DFT results

crystal; symmetry; case; theory; remark; work function [eV]
tetragonal CaCu2Al2; P4/nmm, tetragonal; (100) facet, 6.2-Å-thick slab; MS-PBEl; -; 3.6
Fe2NiTe2; -; V substituting for Fe in a sheet, 1 in 8; r2SCAN; doubtful; 4.3